First-principles data

Within MACE-MPA-0 (machine-learned potential), Ga2In3Te5 (space group C2/m) is found to have a shear modulus (Hill average) of 18.11 GPa, a Young's modulus (Hill average) of 47.04 GPa, an elastic constant C11 of 61.90 GPa, an elastic constant C12 of 25.23 GPa, an elastic constant C13 of 29.66 GPa and an elastic constant C33 of 58.32 GPa.
Within DFT (LDA), HgCaO2 (space group C2/m) is found to have a shear modulus (Hill average) of 17.36 GPa, a Young's modulus (Hill average) of 48.68 GPa, a Poisson's ratio (Hill average) of 0.402, a longitudinal speed of sound in a polycrystal of 3.931 km/s, a transverse speed of sound in a polycrystal of 1.591 km/s and an elastic Debye temperature of 210.7 K.
Within PET-OMat-S (machine-learned potential), InZn2Au2 (space group P4/mbm) is found to have a shear modulus (Hill average) of 16.68 GPa, a Young's modulus (Hill average) of 46.83 GPa, an elastic constant C11 of 90.44 GPa, an elastic constant C12 of 76.48 GPa, an elastic constant C13 of 68.81 GPa and an elastic constant C33 of 124.7 GPa.
Pb2IrCoNb2 (space group P-4m2) was studied in SevenNet-0 (machine-learned potential), where its shear modulus (Hill average) equals 19.50 GPa, its Young's modulus (Hill average) equals 55.94 GPa, its energy of mixing from NbIrPb and NbCoPb in the F-43m structure equals 16.67 meV/atom, its Poisson's ratio (Hill average) equals 0.434, its longitudinal speed of sound in a polycrystal equals 3.772 km/s and its transverse speed of sound in a polycrystal equals 1.286 km/s.
Zn5Lu6Si (space group Cmmm) was studied in MACE-MPA-0 (machine-learned potential), where its shear modulus (Hill average) equals 28.99 GPa, its Young's modulus (Hill average) equals 75.68 GPa, its highest zone-centre vibration of the computed cell equals 223.7 cm⁻¹, its Poisson's ratio (Hill average) equals 0.305, its longitudinal speed of sound in a polycrystal equals 3.336 km/s and its transverse speed of sound in a polycrystal equals 1.766 km/s.
Within PET-OMat-S (machine-learned potential), Co10Rh3Ir3 (space group C2) is found to have a shear modulus (Hill average) of 109.6 GPa, a Young's modulus (Hill average) of 244.1 GPa, a highest zone-centre vibration of the computed cell of 246.9 cm⁻¹, an energy of mixing from Rh3Co5 and Ir3Co5 in the I-4m2 structure of 2.687 meV/atom, a Poisson's ratio (Hill average) of 0.114 and a longitudinal speed of sound in a polycrystal of 4.467 km/s.
Within GFN1-xTB (tight binding), ZnTi4N3 (space group P6_3/mmc) is found to have a shear modulus (Hill average) of 87.69 GPa, a Young's modulus (Hill average) of 224.7 GPa, an elastic constant C11 of 310.8 GPa, an elastic constant C12 of 126.6 GPa, an elastic constant C13 of 98.72 GPa and an elastic constant C33 of 276.6 GPa.
InBaP (space group Pnma) was studied in PET-OMat-S (machine-learned potential), where its shear modulus (Hill average) equals 21.52 GPa, its Young's modulus (Hill average) equals 54.26 GPa, its Poisson's ratio (Hill average) equals 0.261, its longitudinal speed of sound in a polycrystal equals 3.632 km/s, its transverse speed of sound in a polycrystal equals 2.067 km/s and its elastic Debye temperature equals 217.5 K.